{"formula": "tungsten fluoride (WF6)", "sg": "Pnma", "xc": "r2SCAN+rVV10", "formation energy per atom [eV atom⁻¹]": -2.91, "lab value": "WF6 (phase not stated): formation enthalpy = -418.2 kcal/mol (solid, referred to 298 K, above its melting point)"}
{"formula": "cesium sodium vanadium hydride (Cs2NaVH6)", "sg": "P-3m1", "xc": "r2SCAN", "formation energy per atom [eV atom⁻¹]": -0.23}
{"formula": "Ca-Cu-Sn compound Ca3Cu4Sn4", "sg": "C2/m", "xc": "r2SCAN", "formation energy per atom [eV atom⁻¹]": -0.38}
{"formula": "Mg-Cu-Ag compound Mg4CuAg", "sg": "I422", "xc": "r2SCAN", "formation energy per atom [eV atom⁻¹]": -0.10}
{"formula": "yttrium vanadium silicide (YV2Si2)", "sg": "I4/mmm", "xc": "r2SCAN", "formation energy per atom [eV atom⁻¹]": -0.67}
{"formula": "manganese gallium selenide (MnGa2Se4)", "sg": "P-42m", "xc": "r2SCAN+rVV10", "formation energy per atom [eV atom⁻¹]": -0.76}
{"formula": "BiOF", "sg": "Pnma", "xc": "r2SCAN+rVV10", "formation energy per atom [eV atom⁻¹]": -2.00}
{"formula": "hafnium vanadium tin antimonide (Hf10VSnSb4)", "sg": "I422", "xc": "r2SCAN", "formation energy per atom [eV atom⁻¹]": -0.48}
{"formula": "Ta-Rh-Pt compound Ta3RhPt2", "sg": "P4/mmm", "xc": "r2SCAN", "formation energy per atom [eV atom⁻¹]": -0.63}
{"formula": "Ba2PbF8", "sg": "Cm", "xc": "r2SCAN", "formation energy per atom [eV atom⁻¹]": -3.29}
{"formula": "Mg11Au4In9", "sg": "Cmmm", "xc": "r2SCAN", "formation energy per atom [eV atom⁻¹]": -0.30}
{"formula": "rubidium cobalt palladium sulfide (Rb2CoPd2S4)", "sg": "Fmmm", "xc": "r2SCAN+rVV10", "formation energy per atom [eV atom⁻¹]": -0.83}
{"formula": "Sc4CuC2", "sg": "Cmcm", "xc": "r2SCAN", "formation energy per atom [eV atom⁻¹]": -0.44}
{"formula": "barium zinc indium germanide (Ba2Zn4InGe3)", "sg": "P-4m2", "xc": "r2SCAN", "formation energy per atom [eV atom⁻¹]": -0.43}
{"formula": "palladium gold germanide (Pd4Au3Ge)", "sg": "I4/mmm", "xc": "r2SCAN", "formation energy per atom [eV atom⁻¹]": -0.20}
{"formula": "Ba-Mg-Pt-Sn compound Ba2MgPt3Sn4", "sg": "P-4m2", "xc": "r2SCAN", "formation energy per atom [eV atom⁻¹]": -0.78}
{"formula": "titanium niobium telluride (TiNbTe4)", "sg": "C2/m", "xc": "r2SCAN+rVV10", "formation energy per atom [eV atom⁻¹]": -0.66}
{"formula": "palladium aluminum telluride (Pd8Al2Te)", "sg": "C2/m", "xc": "r2SCAN", "formation energy per atom [eV atom⁻¹]": -0.55}
{"formula": "DyFeB4", "sg": "Pbam", "xc": "r2SCAN", "formation energy per atom [eV atom⁻¹]": -0.60}
{"formula": "CdPdH2F8", "sg": "C2/m", "xc": "r2SCAN+rVV10", "formation energy per atom [eV atom⁻¹]": -1.77}
{"formula": "Cu3MnO6", "sg": "P21/c", "xc": "r2SCAN+U", "formation energy per atom [eV atom⁻¹]": -0.89}
{"formula": "barium actinium gallium sulfide (BaAcGaS4)", "sg": "P21/m", "xc": "r2SCAN+rVV10", "formation energy per atom [eV atom⁻¹]": -1.99}
{"formula": "potassium strontium cerium sulfide (K3SrCe2S6)", "sg": "C2/m", "xc": "r2SCAN+rVV10", "formation energy per atom [eV atom⁻¹]": -2.07}
{"formula": "Sc-Pt-Au-Zn compound Sc4Pt2AuZn", "sg": "R-3m", "xc": "r2SCAN", "formation energy per atom [eV atom⁻¹]": -0.98}